Computed values

InPd3 [P63/mmc, #194]; HSE06 hybrid DFT; density of states N(E) averaged over approximately E_F ± 0.4 eV 0.412 states/eV per atom